Simulation summary

| Compound | Space group | Case | Theory | Result |
|---|---|---|---|---|
| trigonal Na2K3RbSb2 | P3m1, No. 156 | - | hybrid DFT (HSE06) | calculated VBM–CBM gap 0.89 eV |
| CoCN2 | P63/mmc | -2% biaxial strain in the (0001) plane | rMS-RPBEl | V/N 8.8 Å³ per atom |
| hexagonal CdSnSeTe | P6_3mc, No. 186 | - | RS-DDH | calculated minimum direct band gap 0.867 eV |
| alpha-SrSiO3 | C2/c | +3.6% biaxial strain in the (001) plane, other dimensions held | r²SCAN+D3(BJ) | calculated VBM–CBM gap 5.00 eV |